DFT results

A neutral interstitial He atom in CrMnO8Sb2 in Cmmm (calculated in a cell of 24 atoms) was studied in TM (remark: not the ground state), where its net spin moment of the cell equals 13.98 μB and its largest spin moment on one atom equals 3.618 μB. Within r2SCAN, N substituting for O (next to 1 Hf and 2 Sn) in Hf2SnGeO8 in Pmmm (1 in 24) is found to have a net spin moment of the cell of 1 μB and a largest spin moment on one atom of 0.745 μB. A vanadium substitutional on W in tungsten dinitride in Fd-3m (12.5% V-doped) was studied in r2SCAN (remark: doubtful), where its net spin moment of the cell equals 0.185 μB and its largest spin moment on one atom equals 0.027 μB. Within r2SCAN, the neutral Tl vacancy in F6NaRb2Tl in Fm-3m (calculated in a cell of 40 atoms) (remark: doubtful: the cell's symmetry or starting geometry may have kept it from a lower structure) is found to have a net spin moment of the cell of 3 μB and a largest spin moment on one atom of 0.462 μB. Within TASK, a Co substitutional on Zn in zinc metagermanate ilmenite (25% Co-doped) is found to have a net spin moment of the cell of 3 μB and a largest spin moment on one atom of 2.679 μB. A Se substitutional on Cl in Ag2Cl4Zn in I-4 (3.12% Se-doped) was studied in PBEsol, where its net spin moment of the cell equals 1 μB and its largest spin moment on one atom equals 0.294 μB. A Ru substitutional on Ge in orthorhombic copper germanate (12.5% Ru-doped) was studied in rVV10 (remark: not the ground state), where its net spin moment of the cell equals 6 μB and its largest spin moment on one atom equals 0.606 μB. A neutral As vacancy in In4P3As in I212121 (32-atom cell) was studied in r2SCANh (remark: doubtful), where its net spin moment of the cell equals 0.250 μB and its largest spin moment on one atom equals 0.035 μB. Within r2SCAN, a Rb substitutional on Ba in Ba2LaO6Ta in C2/m (25% Rb-doped) is found to have a net spin moment of the cell of 1 μB and a largest spin moment on one atom of 0.554 μB. Within r2SCAN, Fe substituting for Al in 2H-CuAlO2 in P63/mmc (1 in 8) is found to have a net spin moment of the cell of 5 μB and a largest spin moment on one atom of 4.003 μB. A Fe substitutional on vanadium in indium vanadate-V (1/4 substitution) was studied in r2SCAN+rVV10, where its net spin moment of the cell equals 3 μB and its largest spin moment on one atom equals 2.298 μB. An Y substitutional on Sr in O5SrV2 in P21/m (1/4 substitution) was studied in vdW-DF (remark: doubtful), where its net spin moment of the cell equals 0.002 μB and its largest spin moment on one atom equals 1.153 μB. Within PBEsol, a Co substitutional on Nb in niobium tetratelluride in C2/c (1/6 substitution) (remark: doubtful: the moment doesn't fit the electron count, so bands are partly filled on this k-mesh) is found to have a net spin moment of the cell of 3.056 μB and a largest spin moment on one atom of 1.760 μB. A Ga substitutional on Ge in CuGeInO4 in Cc (1/4 substitution) was studied in r2SCAN+rVV10, where its net spin moment of the cell equals 1 μB and its largest spin moment on one atom equals 0.292 μB. Within HSE06, a Sb substitutional on Hf in Hf2LaNaO6 in Imm2 (1/8 substitution) (remark: doubtful) is found to have a net spin moment of the cell of 0.500 μB and a largest spin moment on one atom of 0.184 μB. Zr substituting for Ti in TiClI2 in Ama2 (1 in 8) was studied in r2SCAN, where its net spin moment of the cell equals 6 μB. A neutral interstitial O atom in I10RuY6 in P-1 (calculated in a cell of 34 atoms) was studied in PBEsol, where its net spin moment of the cell equals 0.035 μB and its largest spin moment on one atom equals 0.124 μB. Within SOGGA11, a Cl substitutional on S (site 2 of 3) in InPS3Se in P1 (1/18 substitution) is found to have a net spin moment of the cell of 1 μB and a largest spin moment on one atom of 0.213 μB. The neutral K vacancy (13-fold site) in K2Na2SSe in P4mm (calculated in a cell of 24 atoms) was studied in N12, where its net spin moment of the cell equals 1 μB and its largest spin moment on one atom equals 0.121 μB. Within MS0, a Cl substitutional on Se (site 1 of 3) in Ga8S5Se3 in P1 (1/6 substitution) (remark: doubtful: the moment doesn't fit the electron count, so bands are partly filled on this k-mesh) is found to have a net spin moment of the cell of 0.779 μB and a largest spin moment on one atom of 0.089 μB. Within rMS-RPBEl, a Ti substitutional on Lu in lutetium stannate in Fd-3m (1/8 substitution) is found to have a net spin moment of the cell of 1 μB and a largest spin moment on one atom of 0.915 μB. An As substitutional on Se in Ag2GeSe4Zn in I-4 (1/16 substitution) was studied in r2SCAN, where its net spin moment of the cell equals 1 μB and its largest spin moment on one atom equals 0.258 μB. A F substitutional on O (site 7 of 7) in calcium manganese pyrophosphate in P-1 (1/28 substitution) was studied in PBEsol, where its net spin moment of the cell equals 19 μB and its largest spin moment on one atom equals 4.333 μB. Pb substituting for Ag in Co2NiAg in I4/mmm (1 in 9) was studied in PBEsol (remark: doubtful), where its net spin moment of the cell equals 34.49 μB. Within PBEsol, a neutral Au self-interstitial in AuMnO3 in P21/m (calculated in a cell of 30 atoms) (remark: not the ground state; doubtful: it relaxed to a cell whose proportions differ from the given one's by over 8%) is found to have a net spin moment of the cell of 23.2 μB and a largest spin moment on one atom of 3.404 μB. Within r2SCAN+D3(BJ), a N substitutional on O (next to 1 V) in O10TaV3 in P-4m2 (10% N-doped) is found to have a net spin moment of the cell of 1 μB and a largest spin moment on one atom of 0.579 μB. Within PBEsol, the neutral F vacancy (site 3 of 3) in F5InZn in C2/c (calculated in a cell of 28 atoms) (remark: doubtful: the moment doesn't fit the electron count, so bands are partly filled on this k-mesh) is found to have a net spin moment of the cell of 0.778 μB and a largest spin moment on one atom of 0.132 μB. Within TASK, a neutral Rb vacancy in Rb2MnHgCl6 in R-3 (30-atom cell) (remark: not the ground state) is found to have a net spin moment of the cell of 13.99 μB and a largest spin moment on one atom of 4.503 μB. The neutral Ti vacancy (site 2 of 2) in O8Ti3V in Immm (calculated in a cell of 36 atoms) was studied in HSE06, where its net spin moment of the cell equals 0.997 μB. A neutral K self-interstitial in BrHIK in Pm (calculated in a cell of 48 atoms) was studied in r2SCAN (remark: doubtful: the moment doesn't fit the electron count, so bands are partly filled on this k-mesh), where its net spin moment of the cell equals 0.750 μB and its largest spin moment on one atom equals 0.047 μB. S substituting for O (site 1 of 2) in MoSn2O6 in P42/mnm (1 in 24) was studied in r2SCAN, where its net spin moment of the cell equals 8 μB and its largest spin moment on one atom equals 1.355 μB. A Zn substitutional on Ni (site 1 of 3) in MgNi2O4 in C2/m (1/8 substitution) was studied in HSE06, where its net spin moment of the cell equals 6 μB and its largest spin moment on one atom equals 0.905 μB.